ωB97X-D3(BJ) gives gaseous ScCp2Br⁺ (doublet, cation of: bromobis(cyclopentadienyl)scandium) a net atomic charge of scandium in the Hirshfeld scheme of 0.45 e, a least positive Hirshfeld charge on one cyclopentadienyl ligand of 0.18 e, a most positive Hirshfeld charge on one cyclopentadienyl ligand of 0.46 e, a net atomic charge of bromine in the Hirshfeld scheme of -0.10 e, an unpaired spin population on scandium from Hirshfeld analysis of 0.01 and a lowest Hirshfeld spin population on one cyclopentadienyl ligand of 0.10.

ωB97X-D3(BJ) gives gaseous Sc(NEtMe)2(OH) (name: bis(ethylmethylamido)(hydroxo)scandium) a net atomic charge of scandium in the Hirshfeld scheme of 0.69 e, a least positive Hirshfeld charge on one ethylmethylamido ligand of -0.21 e, a most positive Hirshfeld charge on one ethylmethylamido ligand of -0.19 e and an OH group charge (Hirshfeld) of -0.29 e.

ωB97X-D3(BJ) predicts that gaseous Sc(NH2)(OEt)2⁻ (doublet, anion of: amidodiethoxoscandium) has a net atomic charge of scandium in the Hirshfeld scheme of 0.14 e, a stockholder (Hirshfeld) charge on the amido ligand of -0.35 e, a Hirshfeld partial charge on each ethoxide ligand of -0.39 e, an unpaired spin population on scandium from Hirshfeld analysis of 0.90, a Hirshfeld spin on NH2 of 0.03 and a Hirshfeld spin population on each ethoxo ligand of 0.03.